DFT results

formula  system  method  remark  Ru 3d5/2 BE shift from the substrate signal [eV]  Ru 3d5/2 initial-state shift vs. the substrate line [eV]  Ru 3d5/2 XPS shift due to final-state effects, measured from the substrate's own peak [eV]
clean (110) surface of RuAl  surface Ru atom (bonded to 6 Al and 4 Ru, and to C and O of the adsorbate; 0.1 Å above the adsorbate-free surface's top heavy atom; one of 3 alike) beside intact adsorbed tricarbonyl(2,3-dimethylbutadiene)ruthenium, coverage 1.00 per nm²  r²SCAN ΔSCF on r²SCAN+rVV10 geometries  its lab check passed, but had no case like this; at best metastable, as a reacted form is lower  0.27  0.33  -0.06